Calculations on a (110)-oriented Y₅PdAl₄ surface (P4/mmm, No. 123) (5.0 Å thick film) with vdW-DF2 yield a computed band gap of 0.00 eV.
Calculations on Li₃Ce₂C₄O₁₂F (P6₃/mmc, No. 194) with PBEsol+SOC yield a computed band gap of 0.00 eV.
With DFT-HSE06, we obtain for the (11-20) surface of PdAu2 (R-3m) (5.7 Å film) a computed band gap of 0.00 eV.
With HISS, we obtain for a (010)-oriented Pd₁₃Ni₂ surface (P1̄, No. 2) (12.6 Å thick film) a computed band gap of 0.00 eV.